First-principles data

O-site vacancy in 1:2 Ga:Zn amorphous oxide (cation atomic ratio), 156-atom sample no. 5 / HSE06 (relaxed in HSE06) (remark: a learned potential made the glass; not checked against measurements; the RPA puts such levels lower in energy) / (+2/0) charge transition level below the conduction band minimum, between the most stable site of each charge state: 0.19 eV
the gas-phase dissociative electron attachment e⁻ + GeF(NH2)3 → Ge(NH2)3⁻ + F / r²SCAN-D4//ωB97X-D3(BJ) (remark: not checked against measurements) / thermodynamic threshold energy at 0 K: 4.10 eV
gas-phase reaction Li(iPr-amd) → Li + iPr-amd, iPr-amd: N,N'-diisopropylacetamidinato / r²SCAN-D4//PBE0-D3(BJ) (remark: not checked against measurements) / BDE at 298 K: 348.9 kJ/mol
α-quartz SiO2 [P3221], Cr on Si's site, net spin 3 μB at charge -1 and 4 μB at charge -2, in a metastable form at charge -2 / hybrid DFT (HSE06) (remark: such energies were too low in their lab check) / vertical optical ionization energy, electron to the conduction band, initial charge state -2: 2.05 eV / vertical photoluminescence energy for hole capture at charge -2: 5.77 eV
beta-Si3N4, oxygen on the nitrogen site complexed with carbon on the silicon site, charge 0, spin 1/2, on the N site with 3 Si at a mean 1.73 Å, about Cs symmetry, nucleus: O with 2 Si at 1.64 Å, part of the defect, 2.79 Å from the atom with the most spin / DD-PBE0 on HSE06 geometries / ¹⁷O isotropic hyperfine coupling constant: 0.27 MHz / b(¹⁷O) in A∥ = a + 2b: -0.36 MHz / ¹⁷O quadrupole coupling constant: -5.66 MHz / site spin magnetisation (Voronoi-cell integration): 0.001 electrons
freestanding ZrO2 membrane with (011) faces and 8 cation layers, derived from the monoclinic P21/c polymorph, at +1.5% biaxial strain, bare / PBEsol in Quantum ESPRESSO on r²SCAN+rVV10 geometries (remark: not checked against measurements) / E_surf (mean of both faces, relative to the equally strained crystal): 1.44 J/m²
wurtzite-structure Zn0.67Mg0.33O with 4.17% cation-site occupancy by yttrium and 2.08% charge-compensating metal-site vacancies, stress-free, one quasi-random Zn29Mg16Y2O48 cell, single domain / DFT (PBEsol) (remark: the same calculation in r2SCAN+rVV10 missed its lab check) / piezoelectric charge coefficient (d33): 20.2 pm/V / piezoelectric charge coefficient (d31): -8.4 pm/V / piezoelectric charge coefficient (d15): -9.7 pm/V / d33,f with in-plane substrate clamping, along c: 10.19 pm/V
dissociation of MoO2(NH)Br2* into MoO2Br2* and NH* on Mo/N-terminated β-Mo2N(001) / rev-vdW-DF2 / molybdenum-nitrogen distance in the activated complex (bond being broken): 3.76 Å / magnitude of the TS imaginary frequency with the slab atoms held fixed: 98 cm^-1 / net Bader charge of the adsorbate at the transition state: -1.90 e / ZPE difference between transition state and initial state: -0.05 eV
8-formula-unit anatase TiO2 supercell with 3 Hf substituted for Ti, one quasi-random cell, stress-free / DFT-LDA (remark: the same calculation in r2SCAN+rVV10 missed its lab check; these methods wrongly put other TiO2 phases below rutile) / total-energy difference (this phase minus rutile): -38.4 meV per formula unit
gaseous SeMe(NHMe), name: methyl(methylamido)selenium / CCSD(T)//ωB97X-D3(BJ) (remark: not checked against measurements; the ion is at best metastable) / adiabatic electron affinity EA_ad (anion fragments into a weakly bound complex): -0.06 eV / VDE (anion optimizes to a loose complex of fragments): 2.20 eV
nitrogen-on-oxygen substitutional defect in InGaZnO4 (amorphous, 3 K/ps cooling), charge -1, as a nitride ion, with N bonded to Ga at 1.84 Å, Zn at 1.92 Å, Zn at 2.01 Å, In at 2.14 Å / DFT (r2SCAN) (remark: a learned potential made the glass) / ω_max of the defect (harmonic, host fixed): 708 cm^-1 / net atomic charge of that N from Bader analysis: -1.55 e
dissociation of adsorbed CH2C(CH2)CH2O into adsorbed trimethylenemethane and O on Ru(0001), tmm: trimethylenemethane / optB88-vdW//rev-vdW-DF2 (remark: not checked against measurements) / ΔrE for separately adsorbed species: -1.32 eV
amorphous Ga2O3, O atom (neighbours Ga at 1.78 Å (which has 4 O), Ga at 1.78 Å (3 O); 3.3 Å from the defect) at an O vacancy (charge +1; the missing O was bonded to 4 Ga; nearest metals Ga at 1.7 Å, Ga at 2.1 Å, Ga at 2.2 Å, Ga at 2.3 Å and Ga at 3.3 Å) / HSE06 on r²SCAN geometries (remark: not checked against measurements; a learned potential made the glass; this form is never the stable one in HSE06) / ¹⁷O Fermi contact term: -25.9 MHz / ¹⁷O HFC tensor principal value of least magnitude: -14.7 MHz / intermediate-magnitude principal value of the ¹⁷O hyperfine tensor: -15.6 MHz / largest-magnitude principal component of the oxygen-17 hyperfine interaction: -47.3 MHz
the reaction MoF* → Mo* + F* on Mo(110) precovered with 10.7 F per nm², 1.12 nm² cell / optB88-vdW//rev-vdW-DF2 (remark: the same calculation in rev-vdW-DF2 missed its lab check on clean surfaces' barriers; the layer rearranges into a higher form than its reference, and a lower one may exist; the layer has a lower arrangement that the search missed; the saddle has no imaginary mode on a rigid slab) / activation barrier relative to the adsorbed reactant: 0.44 eV / activation barrier for the back reaction starting from separately adsorbed products: 0.31 eV
aqueous [Mn(NH2OH)(OH)(H2O)4]⁺, octahedral, sextet, ligand bound by 1 amine N, protonated at O on N; ligand, in any protonation state: hydroxylamine / B3LYP-D4/C-PCM with no outer waters / maximum harmonic frequency ω_max: 3833 cm^-1
a-In–Ga–Zn–O with cation ratio In:Ga:Zn = 3:1:2, O atom (bonded to 3 In and 1 Zn; 3.88 Å from the defect) at interstitial H (charge -1; as a hydroxyl; nearest metals Zn at 2.3 Å, In at 2.4 Å, In at 2.7 Å, In at 2.8 Å and In at 3.0 Å) / DFT (r2SCAN) (remark: not checked against measurements; a learned potential made the glass; metals trap two of the electrons, and in HSE06 such forms are almost never as stable as charge +1; includes a lasting rearrangement of the glass; without the cell's charged background, about 0.2 eV higher per unit of positive charge; with the core hole its sign may differ) / O 1s XPS binding energy shift (initial-state approximation) referenced to the mean of all O sites in the defect-free film: 0.64 eV / defect-induced initial-state shift in the O 1s binding energy of the same atom: 0.38 eV
NbN [Fm-3m, No. 225], in tension along [111], other stresses relaxed / RPBE (remark: not checked against measurements; in r2SCAN the structure is unstable, or nearly so, even before it's strained; another distortion may set in much earlier; earlier instabilities weren't tested) / nominal tensile strain at the stress maximum: 50 %
an adatom of Ni on free-standing monolayer 1T-HfS2 / rev-vdW-DF2 / preferred charge state when the Fermi level lies at the middle of the band gap: 0.00 e
monoclinic HfO2, manganese on the hafnium site, charge -2, spin 5/2, about C1 symmetry, nucleus: O with 3 Hf at 2.08 to 2.20 Å and 1 Mn at 2.34 Å, 2.34 Å from the atom with the most spin / r²SCAN on HSE06 geometries / ¹⁷O quadrupole coupling constant: 0.48 MHz / site spin magnetisation (Voronoi-cell integration): 0.040 electrons
bcc Ca, r2SCAN structure / PBEsol + Boltzmann transport with a constant relaxation time (remark: the same calculation in r2SCAN missed its lab check on Hall coefficients for a constant mean free path; the lattice has imaginary phonons at 295 K in one or more functionals) / weak-field ordinary Hall coefficient at 295 K: 1.94 ×10⁻¹⁰ m³/C
substrate-free GeO2 film (tetragonal rutile, P42/mnm) with (001) orientation and 7 layers of cations, bare / r²SCAN+rVV10 (remark: not checked against measurements; the k-mesh can miss a band edge) / ionisation energy I (mean of top and bottom faces): 7.25 eV / χ (mean of both faces): 5.93 eV / calculated energy gap (counting any surface states): 1.32 eV
zinc blende Si0.5Ge0.5 [F-43m, No. 216], hydrogen interstitial complexed with carbon on the silicon site, an ordered alloy, charge 0, spin 1/2, about C3v symmetry, nucleus: Ge with 4 Si at 2.39 to 2.40 Å, 7.54 Å from the atom with the most spin, mean of 3 alike / r²SCAN on HSE06 geometries / site spin magnetisation (Voronoi-cell integration): 0.007 electrons
the reactant complex of the gas-phase protolysis WOCl4 + N2H4 → WO(NH2NH)Cl3 + HCl, singlet / PBE0-D3(BJ)//ωB97X-D3(BJ) (remark: not checked against measurements) / enthalpy at 298 K with respect to the infinitely separated reactants: -97.8 kJ/mol
clean bixbyite In2O3(111) surface, surface In atom (bonded to 5 O, and to Cl of the adsorbate; 0.9 Å below the adsorbate-free surface's top heavy atom; one of 2 alike) beside reacted MoO2Cl2 (split into ClMoO2 (on In and O) and Cl (on In)), coverage 0.56 per nm² / HSE06 ΔSCF on r²SCAN+rVV10 geometries (remark: its lab check passed, but had no case like this; other products may be lower) / In 3d5/2 binding energy shift relative to the substrate peak: 0.01 eV
P42/mnm phase of SnO2 in which molybdenum substitutes for 2.08% of the tin atoms (5.7×10²⁰ dopants per cm³), periodic array of neutral dopants, at the undoped r2SCAN lattice, no spin-orbit coupling / TASK on r²SCAN geometries (remark: not checked against measurements) / Mo share of the CB edge: 0.3 % / Ec(minority spin) − Ec(majority spin): 0.011 eV
4H-SiC, titanium on the silicon site, on the quasi-cubic site of Si, net spin 0 μB at charge 0 and 1 μB at charge -1 / hybrid DFT (HSE06) (remark: such values missed their lab check) / PL FWHM (0 K, hole capture, initial charge -1): 0.41 eV
gas-phase reaction TiCl3(OEt) → TiCl3(OH) + C2H4 / ωB97M-V//PBE0-D3(BJ) (remark: not checked against measurements) / ΔH_rxn at 298 K: 79.2 kJ/mol / ΔrG (298 K, 1 bar): 30 kJ/mol / ΔrG (500 K, 1 bar): -6 kJ/mol / ΔrG (700 K, 1 bar): -42 kJ/mol
isolated Pd adatom on the bare GaN(10-10) surface / transition-state theory on PBEsol with r²SCAN+rVV10's prefactor (remark: the same calculation in r2SCAN+rVV10 missed its lab check on barriers) / site-to-site jump frequency per path along the easiest direction at 25 °C: 59000 s⁻¹ / site-to-site jump frequency per path along the easiest direction at 100 °C: 1.9e+06 s⁻¹ / site-to-site jump frequency per path along the easiest direction at 250 °C: 1e+08 s⁻¹ / site-to-site jump frequency per path along the easiest direction at 400 °C: 9.4e+08 s⁻¹
a-In–Ga–Zn–O with cation ratio In:Ga:Zn = 4:1:1, O atom (bonded to 3 In; 3.75 Å from the defect) at an O vacancy (charge +2; the missing O was bonded to 2 In and 2 Zn; nearest metals In at 2.0 Å, Zn at 2.4 Å, In at 2.7 Å, Zn at 2.8 Å and In at 3.4 Å) / HSE06 on r²SCAN geometries (remark: such values missed their lab check; a learned potential made the glass; includes a lasting rearrangement of the glass; the sign means little, as η is near 1) / electric quadrupole coupling constant C_Q of the O-17 nucleus: 3.68 MHz
o-phase Hf0.5Zr0.5O2(100) on an amorphous SiO2 layer, Hf atom (bonded to 6 O at 2.05 to 2.10 Å; 2.2 Å from the defect's centre; 4.1 Å into the orthorhombic Hf0.5Zr0.5O2 from the interface) at an O vacancy (charge +2; 5.7 Å into the orthorhombic Hf0.5Zr0.5O2 from the interface) in a stack / PBEsol ΔSCF on HSE06 geometries (remark: atoms' shifts narrowly missed their lab check; one small model of the interface; the alloy is an ordered stand-in; atoms move off their sites; the defect has rebonded away from its first site; the frozen core made Hf's shifts 21% too large in test molecules) / core-level Hf 4f binding-energy shift (relative to the mean line inside the orthorhombic Hf0.5Zr0.5O2 without the defect): 0.21 eV / initial-state part of the Hf 4f shift (relative to the mean line inside the orthorhombic Hf0.5Zr0.5O2 without the defect): 0.20 eV / core-hole screening contribution to the Hf 4f BE shift, referenced to the average over interior sites of defect-free o-Hf0.5Zr0.5O2: 0.01 eV
a-In–Ga–Zn–O with cation ratio In:Ga:Zn = 10:1:1, O atom (bonded to 2 In, 1 Ga and 1 Zn at 1.88 to 2.22 Å), defect-free, quenched sample 4 / HSE06 on r²SCAN geometries (remark: such values missed their lab check; a learned potential made the glass) / electric quadrupole coupling constant C_Q of the O-17 nucleus: -2.81 MHz
Ni2Si [Pnma, No. 62], free-standing 0.64 nm diameter [001] nanowire, 21 atoms per repeat, as Ni14Si7 / RPBE on rescaled r²SCAN geometries (remark: not checked against measurements) / formation energy per atom relative to the parent bulk crystal at 0 K: 0.812 eV atom⁻¹ / excess energy per unit nominal surface area at 0 K: 1.87 J/m²